formula & symmetry & case & theory & remark & result \\
\hline
tetragonal CuAl$_{2}$(111) surface & I4/mcm & outer planes as cut: Cu2/Al/Al2/Al at depths of 0.0/0.2/0.8/1.4 Å, axes: 6.0 × 6.0 × 4.9 Å & RPBE//rev-vdW-DF2 & not checked against measurements & surface energy (at mid-range chemical potentials) 1.2 J/m² \\
La$_{2}$Si$_{2}$O$_{7}$ in non-crystalline form & - & reaction Si-O + H2O → Si-OH + H-O of one molecule with one Si-O bond, one site selected for a low-lying product, d(Si–O) = 1.62 Å, attacked Si with 4 O neighbors, leaving O with 1 Si and 2 La, ∠ at O = 100° and 145° from this bond & PBE0-D3(BJ) on r2SCAN+rVV10 geometries & not checked against measurements; a learned potential made the glass; other bonds change too; the search is unsure in glasses with a metal & energy of the molecule beside the bond before it reacts (relative to the free gas and the empty glass) -0.40 eV \\
gas-phase reaction Ru(hfac)2(CO)2 → Ru(hfac)2(CO) + CO & - & hfac: hexafluoroacetylacetonato & a collision-limit estimate on ωB97M(2)//PBE0-D3(BJ) & not checked against measurements & log10 of an upper bound on the high-pressure rate constant in s⁻¹ (200 °C) -1.9; log10 of an upper bound on the high-pressure rate constant in s⁻¹ (300 °C) 1.6; log10 of an upper bound on the high-pressure rate constant in s⁻¹ (400 °C) 4.0 \\
surface reaction SiBr$_{2}$Cl(ads) → SiBr$_{2}$(ads) + Cl(ads) on C49-TiSi$_{2}$(021) with Si termination (lattice parameters a < c < b) & - & - & optB88-vdW//rev-vdW-DF2 & not checked against measurements & reaction energy (each species adsorbed separately) -0.55 eV \\
breaking of the Si-N bond by F⁻(aq) in silicon nitride modeled as the cluster Si(NHSiH$_{3}$)(NH$_{2}$)$_{2}$-NH$_{2}$ & - & extra explicit waters: 3, etchant: 1 M, mechanism: associative & DLPNO-CCSD(T)/CBS//B3LYP-D4 plus ωB97M-V/SMD solvation & this method missed its lab check & Gibbs energy of the reactant complex relative to the separated reactants (25 °C) 28.0 kJ/mol; Gibbs energy of the first transition state relative to the separated reactants (Si-F forms, 25 °C) 77.0 kJ/mol; Gibbs energy of the first intermediate relative to the separated reactants (adduct, 25 °C) 46.1 kJ/mol; Gibbs energy of the second transition state relative to the separated reactants (H transfer, 25 °C) 54.1 kJ/mol; Gibbs energy of the second intermediate relative to the separated reactants (adduct, 25 °C) 38.8 kJ/mol; Gibbs energy of the third transition state relative to the separated reactants (Si-N breaks, 25 °C) 60.7 kJ/mol \\
t-phase Hf$_{0.5}$Zr$_{0.5}$O$_{2}$ (P42/nmc) with 6.25% Lu (cation-site basis) and 1.56% compensating O vacancies (O-site basis) & - & unstressed, disorder represented by a single Hf$_{15}$Zr$_{15}$Lu$_{2}$O$_{63}$ quasirandom cell & HSE06 on r2SCAN+rVV10 geometries & not checked against measurements & calculated band gap (counting any defect levels) 5.7 eV \\
(Zn, Hf)-codoped w-GaN with Zn on 16.7% and Hf on 16.7% of cation sites & - & (0001)-oriented film at 0% biaxial strain, single Ga$_{32}$Zn$_{8}$Hf$_{8}$N$_{48}$ special quasirandom structure & LDA & not checked against measurements & electromechanical coupling kt² 8.2 % \\
clean (110)-oriented NiAl surface & - & O atom (in OH; bonded to H, and to 2 Al and Ni of the surface; one of 2 alike) of reacted H2O2 (split into 2 × OH (on Al and Ni)), 1.08 nm⁻² coverage & r2SCAN ΔSCF on r2SCAN+rVV10 geometries & its lab check passed, but had no case like this; other products may be lower & core-level O 1s binding energy (from the Fermi level, calibrated to one measured line) 532.67 eV \\
amorphous In-Ga-Zn oxide (In:Ga:Zn = 2:1:1) & - & In atom (bonded to 5 O; 3.18 Å from the defect) at an O vacancy (charge +2; the missing O was bonded to 2 In and 2 Zn; nearest metals Zn at 2.2 Å, Zn at 2.4 Å, In at 2.5 Å, In at 2.7 Å and Ga at 2.9 Å) & HSE06 on r2SCAN geometries & such values missed their lab check, which had only other elements; a learned potential made the glass; includes a lasting rearrangement of the glass; the sign means little, as η is near 1 & quadrupole coupling C_Q of ¹¹⁵In 283 MHz \\
intermediate of the gas-phase ligand exchange IrCp(CO)2 + AlH3 → IrH(CO)2 + AlH2Cp & - & S = 0, new bonds formed and old bonds not yet broken & ωB97X-D3(BJ) & - & Ir-C distance (bond that the reaction breaks) 2.30 Å; Ir-C Mayer bond order (bond that the reaction breaks) 0.76; Al-H distance (bond that the reaction breaks) 1.84 Å; Al-H Mayer bond order (bond that the reaction breaks) 0.34; Ir-H distance (bond that the reaction forms) 1.67 Å; Ir-H Mayer bond order (bond that the reaction forms) 0.57 \\
the reaction Rh(acac)3* + H* → Rh(acac)2* + Hacac* on Rh(111) precovered with 5.1 H per nm² & - & 1.57 nm² cell, Hacac: acetylacetone (enol), acac: acetylacetonate & harmonic transition-state theory on r2SCAN+rVV10//rev-vdW-DF2 & the same calculation in rev-vdW-DF2 missed its lab check on clean surfaces' barriers; the energy of spin polarization is rev-vdW-DF2's; the barrier may be too low, as DFT didn't follow the whole path; DFT didn't follow the whole path; the slab's lower magnetic state isn't used; may be too fast, as any rise to the separated fragments isn't counted & log10 of the forward rate constant in s⁻¹ (200 °C, per site at unit coverages) -5.3; log10 of the forward rate constant in s⁻¹ (300 °C, per site at unit coverages) -2.0; log10 of the forward rate constant in s⁻¹ (400 °C, per site at unit coverages) 0.4 \\
gaseous MnBr & - & name: manganese monobromide & ωB97X-D3(BJ) & - & zero-point energy 0.018 eV; harmonic wavenumber 288 cm-1 \\
non-crystalline In-Zn oxide of metal composition In:Zn = 1:5 & - & Zn atom (with a share of the trapped electrons; neighbours O at 1.95 and 2.03 Å; H at 1.78 Å; nearest metal Zn at 2.42 Å; 1.78 Å from the defect) at an O vacancy holding one H (charge -1; as H on metal; the missing O was bonded to 4 Zn; nearest metals Zn at 1.8 Å, Zn at 1.9 Å, Zn at 2.2 Å, Zn at 2.8 Å and Zn at 3.4 Å) & r2SCAN & a learned potential made the glass; it may ionize in a larger cell; metals trap two of the electrons, and in HSE06 such forms are almost never as stable as charge +1 & gain of s electrons in the atom's sphere (relative to the same atom without the defect) 0.08 \\
methylated a-SiO$_{2}$ (SiOCH model) with 2.8 Si-CH$_{3}$ and 1.4 OH per nm² & - & reaction O-H* + Ru(dmbd)(CO)3 → O-Ru(CO)3(dmbd·H)* (Ru(dmbd)(CO)3 = tricarbonyl(2,3-dimethylbutadiene)ruthenium) at a full inhibitor layer of bis(dimethylamino)dimethylsilane (bound by SiMe2(NMe2)2 + H* → SiC4H12N* + C2H7N; 0.7 per nm²), lateral cell area: 1.45 nm² & optB88-vdW//r2SCAN+rVV10 & not checked against measurements; one patch of a glass that a learned potential made; the slab may have a lower form & transition-state energy (relative to the separated reactants) 2.38 eV; activation barrier (from the adsorbed state) 3.21 eV; shift of the transition-state energy by the inhibitor (inhibited less uninhibited surface, each at its best site) 2.09 eV; reaction energy (from the separated reactants to the adsorbed products) 1.64 eV \\
TiN(111), with a full layer of F in the places of the next N & - & surface N atom (bonded to 6 Ti; 2.3 Å below the surface's top heavy atom; one of 12 alike) & PBEsol ΔSCF on r2SCAN+rVV10 geometries & its lab check passed, but had no case like this; an idealized termination & core-level N 1s binding energy (from the Fermi level, calibrated to one measured line) 397.86 eV; core-level N 1s binding-energy shift (relative to the substrate's own line) 0.42 eV \\
clean Mo(110) surface & - & reaction CHO2* → CHO* + O* at a full inhibitor layer of HCOOH (bound by HCOOH → CHO2* + ½ H2; 7.2 per nm²), lateral cell area: 1.54 nm² & r2SCAN+rVV10 & - & C-O distance at the transition state (a bond that the reaction breaks) 1.96 Å; lower bound on the transition state's imaginary frequency 316 cm-1 \\
gaseous Al(CH3)ClI & - & 10 Pa mixed with 100 Pa of N$_{2}$ & unimolecular rate theory on ωB97M(2)//PBE0-D3(BJ) & the same calculation in ωB97M-V missed its lab check on main-group rates & log10 of an upper bound on the total one-step unimolecular decomposition rate in s⁻¹ (100 °C) -30.9; log10 of an upper bound on the total one-step unimolecular decomposition rate in s⁻¹ (200 °C) -20.7; log10 of an upper bound on the total one-step unimolecular decomposition rate in s⁻¹ (300 °C) -14.1; log10 of an upper bound on the total one-step unimolecular decomposition rate in s⁻¹ (400 °C) -9.7; temperature at which an upper bound on the total one-step unimolecular decomposition rate reaches 0.01 s⁻¹ 715 °C \\
amorphous InGaZnO4 of low density (4.75 g/cm³) & - & Zn atom (neighbours O at 1.96, 1.97, 1.98 and 2.01 Å; nearest metal Zn at 2.89 Å; 5.02 Å from the defect) at an O vacancy (charge +1; the missing O was bonded to 2 In and 1 Ga; nearest metals Ga at 1.9 Å, In at 2.0 Å, In at 2.5 Å, Ga at 3.3 Å and In at 3.7 Å) & HSE06 on r2SCAN geometries & not checked against measurements; a learned potential made the glass; the isotropic part lacks core polarization; this form is never the stable one in HSE06 & isotropic ⁶⁷Zn hyperfine coupling 10.8 MHz; principal ⁶⁷Zn hyperfine value (smallest in size) 10.1 MHz; principal ⁶⁷Zn hyperfine value (middle in size) 10.2 MHz; principal ⁶⁷Zn hyperfine value (largest in size) 12.1 MHz \\
intermediate in the aqueous cleavage of the Ge-Ge bond of Ge(GeH3)3-GeH3 (a cluster model of germanium) by F⁻ & - & 3 further explicit waters, etchant at 1 mol/L, direct path with no adduct; at this point: with the bond broken and a new group on the center & B3LYP-D4/C-PCM & - & Ge-Ge distance (bond to the leaving group) 3.678 Å; Ge-F distance (new bond) 1.909 Å; angle between the new bond and the bond to the leaving group 168 degrees \\
Si-rich a-SiN:H with 13 at.% H (Si$_{52}$N$_{56}$H$_{16}$ model) & - & reaction Si-Si + HF → Si-F + H-Si of one molecule with one Si-Si bond, at one 2.34 Å bond picked as typical, with the attacked Si bonded to 3 N and 1 Si, and the leaving Si to 3 N and 1 Si at angles of 94°, 101° and 129° to the bond, at the transition state & r2SCAN+rVV10 & the glass is a bond-switching model; other bonds change too; the highest of 2 saddles & imaginary wavenumber with the rest of the glass held still 1119 cm-1; distance from the attacked Si to the leaving Si 2.60 Å; distance from the attacked Si to the molecule's F 2.55 Å; distance from the molecule's F to the transferred H 1.29 Å; distance from the leaving Si to the transferred H 1.87 Å \\
amorphous HfO2 with 6.7 OH per nm² & - & reaction O-H* + Ru(cymene)(chd) → O-Ru(chd)(cymene·H)* (Ru(cymene)(chd) = (1,3-cyclohexadiene)(p-cymene)ruthenium), 1.19 nm² cell & r2SCAN+rVV10 & one patch of a glass that a learned potential made & length of the new H-C bond in the product 1.09 Å; length of the new Ru-O bond in the product 2.06 Å \\
amorphous ZrO2 & - & reaction Zr-O + HCl → Zr-Cl + H-O of one molecule with one Zr-O bond, at one 2.05 Å bond picked as typical, with the attacked Zr bonded to 7 O, and the leaving O to 3 Zr at angles of 98° and 140° to the bond, in the product & r2SCAN+rVV10 & a learned potential made the glass; other bonds change too; the molecule falls apart with no barrier; the attacked bond doesn't fully break & Bader charge of the attacked Zr 2.64 e; Bader charge of the leaving O -1.37 e; Bader charge of the molecule's Cl -0.72 e; Bader charge of the transferred H 0.62 e \\
non-crystalline Si$_{3}$N$_{4}$ with 4.3 surface NH$_{2}$ and 4.3 surface NH per square nanometer & - & MoF6 adsorbed on a full inhibitor layer of acetic acid (bound by AcOH + NH2* → C2H3O2* + NH3; 4.3 per nm²), lateral cell area: 1.16 nm² & optB88-vdW//r2SCAN+rVV10 & not checked against measurements; one patch of a glass that a learned potential made; the slab has a lower form & molecular adsorption energy (negative if bound) -0.70 eV \\
hydrolytic Si–F bond cleavage by aqueous acid (H$_{3}$O⁺) in the SiH(SiH$_{3}$)$_{2}$–F cluster model of halogen-etched Si & - & extra explicit waters: 3, etchant: 1 M, mechanism: associative & B3LYP-D4/C-PCM & this method missed its lab check; probably too high, as the hydronium must stay beside the bond & Gibbs energy rise at 25 °C (between the two points that set ωB97M-V's barrier) 91.2 kJ/mol \\